First-principles data

oxygen vacancy near the Si4O5N2/Si(001) interface (0.3 Å into the amorphous Si4O5N2 from interface 1, total charge 0, reaction: Si-Si + H2S → Si-SH + H-Si) was studied in HSE06 (remark: one path at one site in one model; not checked against measurements), where its initial-state energy relative to the isolated neutral site and gas-phase H2S equals 0.16 eV, its E_TS − E(site⁰) − E(H2S, gas) equals 2.41 eV and its E_FS − E(site⁰) − E(H2S, gas) equals 0.09 eV.